DFT results

| formula | symmetry | system | functional | modulus of elasticity in shear [GPa] | elastic modulus [GPa] | experiment |
|---|---|---|---|---|---|---|
| EuAuSi | I41md | - | r2SCAN | 36 | 94 | - |
| MgIr3Pt2Zn4 | P4/mmm | - | r2SCAN | 71 | 189 | - |
| cubic intermetallic GdCu4In | F-43m, cubic | - | r2SCAN | 55 | 142 | - |
| hexagonal BGe3Ta5 | P63/mcm, hexagonal | treated as non-magnetic | PBE | 113 | 286 | - |
| orthorhombic tantalum cobalt boride (TaCo2B4) | Immm, orthorhombic | - | r2SCAN | 213 | 521 | - |
| NaSrP | P-62m | - | r2SCAN | 32 | 75 | - |
| monoclinic B2O3 | P21/m, monoclinic | - | r2SCAN+rVV10 | 30 | 71 | B2O3 (amorphous): Young's modulus 17.5 GPa; B2O3 (amorphous, glass): shear modulus 6.55 GPa (298 K) |
| W2Ni3Si | P63/mmc | - | r2SCAN | 160.2 | 405 | - |
| tetragonal thallium silver aluminum sulfide (TlAg2AlS4) | I-4, tetragonal | - | r2SCAN+rVV10 | 14 | 40 | - |
| hexagonal hafnium palladium germanide (HfPdGe) | P63mc, hexagonal | - | r2SCAN | 62 | 163 | - |
| tetragonal intermetallic BaZn2Sn2 | P4/nmm, tetragonal | - | r2SCAN | 26 | 66 | - |
| tetragonal calcium europium bismuth oxide (Ca2Eu2Bi2O) | I4/mmm, tetragonal | - | r2SCAN+rVV10 | 34 | 82 | - |